Q: What does MACE-MPA-0 (machine-learned potential) give for a neutral cesium-site vacancy in CsO₂ in No. 139 (Cs-rich chemical potentials, 24 atoms per supercell, biaxial ε_∥ = -2% in (001))?
A: The E_form is 2.5 eV.

Q: What does PBEsol give for P substituting for N (next to 2 Nb and 4 Ta) in Nb2TaCN2 in I4mm (1 in 10)?
A: The density of states within about 0.4 eV of the Fermi energy is 0.412 states/eV per atom.